Simulation summary

* beta-Si₃N₄ (0001) (clean surface), surface Si atom (bonded to 3 N, and to C of the adsorbate; 0.3 Å below the adsorbate-free surface's top heavy atom) beside intact adsorbed hexafluoroacetylacetone (enol), adsorption density 0.67 nm⁻²: r2SCAN+rVV10 (remark: the surface is metastable, as it has a lower form; at best metastable, as a reacted form is lower) d_min(Si–N) 1.70 Å, longest Si–N bond 1.76 Å, Si–C bond length to the adsorbate 1.89 Å